Computed values

M11 predicts that rhombohedral AgBiSe₂ (at 1.5 GPa) has an energy at which optical absorption first reaches 10 per micrometre of 5.740 eV, a reflectance (589 nm) of 25.89 %, a refractive index at 589 nm of 3.072, a k at 589 nm of 0.000, a refractive index at 193 nm of 6.695 and a k at 193 nm of 2.593.

DSH predicts that CaCl₆K₂Pb (Fm-3m, #225) has an energy at which optical absorption first reaches 10 per micrometre of 7.010 eV, a reflectance (589 nm) of 5.614 %, a refractive index at 589 nm of 1.621, a k at 589 nm of 0.000, a refractive index at 193 nm of 1.960 and a k at 193 nm of 0.000.

hybrid DFT (HSE06) predicts that Al₆AsNP₄ (P3m1, #156) has an energy at which optical absorption first reaches 10 per micrometre of 4.187 eV, a reflectance (589 nm) of 22.58 %, a refractive index at 589 nm of 2.809, a k at 589 nm of 0.060, a refractive index at 193 nm of 2.261 and a k at 193 nm of 2.965.

DFT (PBEsol) gives GePdS (Pca2₁, #29) (+1.5% biaxial strain in the (010) plane) an energy at which optical absorption first reaches 10 per micrometre of 0.850 eV, a reflectance (589 nm) of 55.99 %, a refractive index at 589 nm of 4.588, a k at 589 nm of 3.236, a refractive index at 193 nm of 1.439 and a k at 193 nm of 1.695.

DFT (LDA) predicts that SnTe (P6₃/mmc, #194) (started as wurtzite) has an energy at which optical absorption first reaches 10 per micrometre of 0.829 eV, a reflectance (589 nm) of 51.97 %, a refractive index at 589 nm of 3.428, a k at 589 nm of 2.990, a refractive index at 193 nm of 1.379 and a k at 193 nm of 1.777. In the lab, SnTe (rock salt, Fm-3m) shows a refractive index of 6.5 (300 K).

hybrid DFT (HSE06) predicts that chalcopyrite AgGaSe₂ (+2.25% shear strain between [001] and [110]) has an energy at which optical absorption first reaches 10 per micrometre of 2.965 eV, a reflectance (589 nm) of 22.39 %, a refractive index at 589 nm of 2.777, a k at 589 nm of 0.215, a refractive index at 193 nm of 2.268 and a k at 193 nm of 1.490. In the lab, unstrained AgGaSe2 (chalcopyrite, I-42d) shows a refractive index of 2.6 (mid-infrared).

hybrid DFT (HSE06) gives Fr2KScCl6 (Fm-3m) (on the lattice of Fr2KAlCl6) an energy at which optical absorption first reaches 10 per micrometre of 6.040 eV, a reflectance (589 nm) of 6.863 %, a refractive index at 589 nm of 1.710, a k at 589 nm of 0.000, a refractive index at 193 nm of 2.259 and a k at 193 nm of 0.632.

r2SCAN0 gives BaAu2SiS3Se (P1) an energy at which optical absorption first reaches 10 per micrometre of 4.278 eV, a reflectance (589 nm) of 16.98 %, a refractive index at 589 nm of 2.401, a k at 589 nm of 0.000, a refractive index at 193 nm of 2.562 and a k at 193 nm of 1.567.

hybrid DFT (HSE06) gives Cs₆NbTaTe₈ (P-43m, #215) an energy at which optical absorption first reaches 10 per micrometre of 2.447 eV, a reflectance (589 nm) of 21.34 %, a refractive index at 589 nm of 2.713, a k at 589 nm of 0.092, a refractive index at 193 nm of 1.921 and a k at 193 nm of 1.021.

DFT (PBEsol) predicts that O₈Si₂SnZr (I-4, #82) (+3% biaxial strain in the (001) plane, other dimensions held) has an energy at which optical absorption first reaches 10 per micrometre of 3.167 eV, a reflectance (589 nm) of 16.25 %, a refractive index at 589 nm of 2.350, a k at 589 nm of 0.000, a refractive index at 193 nm of 2.501 and a k at 193 nm of 0.921.

DFT (PBEsol) predicts that Cu2B2S3Se (Pc) has an energy at which optical absorption first reaches 10 per micrometre of 2.725 eV, a reflectance (589 nm) of 30.93 %, a refractive index at 589 nm of 3.506, a k at 589 nm of 0.035, a refractive index at 193 nm of 2.717 and a k at 193 nm of 1.587.

rev-vdW-DF2 predicts that O₄Ru (C2/c, #15) (-1.5% uniaxial strain along [100]) has an energy at which optical absorption first reaches 10 per micrometre of 2.531 eV, a reflectance (589 nm) of 26.44 %, a refractive index at 589 nm of 3.117, a k at 589 nm of 0.000, a refractive index at 193 nm of 1.736 and a k at 193 nm of 0.817.

hybrid DFT (HSE06) predicts that Ba4Ga6O12S (I-43m) has an energy at which optical absorption first reaches 10 per micrometre of 5.086 eV, a reflectance (589 nm) of 7.444 %, a refractive index at 589 nm of 1.750, a k at 589 nm of 0.000, a refractive index at 193 nm of 1.787 and a k at 193 nm of 0.458.

DFT (r2SCAN) gives Bi₆O₈S (R-3, #148) an energy at which optical absorption first reaches 10 per micrometre of 3.006 eV, a reflectance (589 nm) of 22.45 %, a refractive index at 589 nm of 2.801, a k at 589 nm of 0.000, a refractive index at 193 nm of 1.845 and a k at 193 nm of 1.555.

DFT (PBEsol) gives CdCsF₅Rb₂ (Immm, #71) an energy at which optical absorption first reaches 10 per micrometre of 5.836 eV, a reflectance (589 nm) of 4.958 %, a refractive index at 589 nm of 1.573, a k at 589 nm of 0.000, a refractive index at 193 nm of 1.799 and a k at 193 nm of 0.347.

rev-vdW-DF2 gives Cl₃Ge (R-3, #148) an energy at which optical absorption first reaches 10 per micrometre of 3.307 eV, a reflectance (589 nm) of 11.12 %, a refractive index at 589 nm of 2.001, a k at 589 nm of 0.000, a refractive index at 193 nm of 2.409 and a k at 193 nm of 1.276.